monoclinic Ru2 Si4 Ta1 Ti1 [P2/m], on the lattice of TiTaNi2Si4 by PBE → density of states within about 0.2 eV of the Fermi energy 0.637 states/eV per atom
monoclinic As2 Ni1 [C2/c] by PET-OMat-S (machine-learned potential) → minimum optical phonon frequency ω_min at the Γ point (imaginary modes negative) 44.25 cm⁻¹